First-principles data

formula & case & theory & remark & ¹⁷O NMR quadrupolar coupling parameter C_Q [MHz] \\
\hline
amorphous InGaZnO4 of low density (5.53 g/cm³) & O atom (bonded to 1 In, 1 Ga and 1 Zn; 3.75 Å from the defect) at interstitial H (charge +1; as a hydroxyl; nearest metals Ga at 2.3 Å, Zn at 2.6 Å, Zn at 2.9 Å, Zn at 3.6 Å and Zn at 3.6 Å) & LAK on r2SCAN geometries & such values missed their lab check; a learned potential made the glass; includes a lasting rearrangement of the glass & 4.24 \\